First-principles data

Task: estimate the r2SCAN meta-GGA result for RuTa$_3$ (Pm$\bar{3}$n, cubic).
Answer: mean density of states in a window of roughly ±0.2 eV centred on E$_F$ 0.602 states/eV per atom

Q: What does DFT (PBEsol) give for Hf$_2$ZrCaO$_7$ (C2, monoclinic)?
A: The lowest optical-branch frequency at the BZ center (negative for an imaginary mode) is 43.76 cm-1, the average high-frequency dielectric constant is 3.839 and the mean long-wavelength refractive index is 1.959.

Q: What does DFT (PBEsol) give for GaLa$_2$Te (P4/mmm, tetragonal)?
A: The bulk modulus is 57 GPa.

Task: estimate the HSE03 result for NbVAu2 (P4/mmm).
Answer: cell volume per atom 16.3 A^3/atom